Formula  Space group  System  Theory  Remark  Theoretical band gap [eV]  experiment
BaSr2Pb2Nb4O15  #156  -  r²SCANh  -  4.03  -
Ir2Si  #225  (311) surface plane, 11.8 Å slab  HSE06 hybrid DFT  -  0.00  -
Ag2CdSiSe2Te2  Fmm2  (110) surface, 12.1 Å film  r2SCAN meta-GGA  doubtful: the cells may differ in a second way, such as a distortion that only some of them made, so their differences needn't come from the stated change  1.24  -
hexagonal Laves phase YRu2  -  (10-10) surface plane, 4.5 Å slab  MS1  -  0.00  bulk YRu2 (C14, P63/mmc): band gap 0 eV (a metal, no gap)
Pd3CuAgSb  #6  -  PBEsol+DMFT  -  0.00  -
Rb2CaZn2S4  C2/m  (010) surface, 5.9 Å film  HSE06 hybrid DFT  -  1.69  -
ZrCrGe  #189  -  MS-PBEl  -  0.00  -
TiRu3Al2  #65  (010) surface plane, 6.3 Å slab  HSE06 hybrid DFT  -  0.00  -
Rb2PdP2  Cmcm  (100) surface, 13.0 Å film  HSEsol  -  1.05  -
MgHfZrPd  #99  (110) surface plane, 6.9 Å slab  DFT (PBEsol)  -  0.00  -
CaAg3Ga3  P21/m  (010) surface, 6.5 Å film  HSE12s  -  0.00  -
FeIr2  #12  (100) surface plane, 14.0 Å slab  HSE06 hybrid DFT  not the ground state  0.00  -
Sc2Pt5Zn  #55  (100) surface plane, 11.1 Å slab  WC  -  0.00  -
HfTiNbSn  #99  -  OFR2  -  0.00  -
Mg5Zn  P-6m2  (11-20) surface, 7.8 Å film  HSE06 hybrid DFT  -  0.00  -
Ni8Sn2Sb  #71  (001) surface plane, 5.5 Å slab  HSE06 hybrid DFT  -  0.00  -